Calculated properties

fluorine diffusing along a symmetric Σ3 (111)[1$\bar{1}$0] tilt grain boundary in BCC molybdenum; r²SCAN (remark: this method missed its lab check); interstitial F E$_{m}$ ∥ [1$\bar{1}$0]: 0.81 eV; interstitial F E$_{m}$ ∥ [11$\bar{2}$]: 0.81 eV